DFT results

crystal & symmetry & system & method & remark & result \\
\hline
BaB$_{2}$PbO$_{6}$ & R$\bar{3}$ & substitutional selenium impurity at the oxygen site, site fraction 1/24 & DFT (PBEsol) & - & calculated E$_{LUMO}$ − E$_{HOMO}$ 1.381 eV \\
Mg$_{4}$ZnSTe$_{2}$Se$_{2}$ & P1 & - & SevenNet-l3i5 (machine-learned potential) & - & E$_{f}$ -1.00 eV/atom \\
CoNi$_{7}$Ge$_{4}$ & Pm & neutral germanium vacancy (site 2 of 4), 24-atom supercell, referenced to the pure elements & DFT (PBEsol) & - & formation enthalpy 2.24 eV \\
Co$_{3}$Rh$_{2}$NiAl$_{6}$ & Immm & - & DFT (PBEsol) & - & average distance from Co to its 8 nearest neighbors 2.500 angstrom \\
Zr$_{2}$I$_{5}$Cl & Amm2 & substitutional tellurium impurity at the iodine site (site 2 of 3), with 5% tellurium & r2SCAN+D3(BJ) & doubtful & net spin magnetic moment per cell 0.000 μ_B; max. atomic spin moment m$_{s}$ 0.000 μ_B \\
Cs$_{2}$ThBrI$_{5}$ & I4mm & substitutional rubidium impurity at the cesium site, site fraction 1/8 & DFT (r2SCAN) & - & energy of substitution 0.33 eV \\
YIrSi & Pnma & neutral iridium-on-yttrium antisite defect, 24-atom supercell, referenced to the pure elements & DFT (r2SCAN) & - & formation enthalpy 2.28 eV \\
elpasolite Rb$_{2}$NaCuF$_{6}$ & - & - & optB86b-vdW & - & max. atomic spin moment m$_{s}$ 1.074 μ_B \\
RbLuO$_{2}$ (11$\bar{2}$0) surface & P6$_{3}$/mmc & 6.8 Å slab & r2SCAN+D3(BJ) & - & conduction band minimum below the vacuum level 0.83 eV \\
TaAlCo4 & F-43m & - & DFT (PBEsol) & - & E$_{f}$ -0.28 eV/atom \\
Ca$_{3}$Sn & P6$_{3}$/m & - & DFT (PBEsol) & - & density of states N(E) averaged over approximately E$_{F}$ ± 0.2 eV 0.337 states/eV per atom; G$_{Hill}$ 19.16 GPa; Young's modulus E in the Hill approximation 46.50 GPa; C11 41.69 GPa; C12 11.59 GPa; C13 19.68 GPa \\
Ga$_{8}$P$_{2}$As$_{4}$BiSb & I$\bar{4}$2m & - & DFT (PBEsol) & - & alloy formation enthalpy from the P$\bar{4}$m2 parent compounds Ga$_{4}$PAs$_{2}$Sb and Ga$_{4}$PAs$_{2}$Bi 0.897 meV/atom \\